Calculated properties

Within DFT-PBEsol, Pb3HfSn2O9 (P4/mmm, No. 123) is found to have a density of 9.585 g/cm³, a mean distance to the nearest neighbour of 2.206 Å, a lattice constant a of 4.095 Å, a lattice constant c of 12.21 Å and a mean distance from the Pb site to its 12 nearest neighbours of 2.889 Å.